Computed values

Within PET-OMAD-S (machine-learned potential), Hf4AuZnC2 (space group P-6m2) is found to have a formation energy of -0.7 eV per atom.
In4CuAg2 (space group C2/m) was studied in LDA, where its electronic density of states near the Fermi level (within about 0.2 eV) equals 0.381 states/eV per atom.
Within PBEsol, Mn substituting for Ti in TiGaAl (space group I41/amd) (1 in 8) is found to have an electronic density of states near the Fermi level (within about 0.4 eV) of 0.464 states/eV per atom, a spin polarisation near the Fermi level of 0.77 %, a total magnetization of the cell of 2.867 Bohr magnetons and a highest spin moment of any atom of 2.822 Bohr magnetons.
RhNaRb2Br6 (space group P-3m1) was studied in mBEEF (remark: doubtful: it includes the strain energy of another functional's geometry), where its formation energy equals -1.5 eV per atom.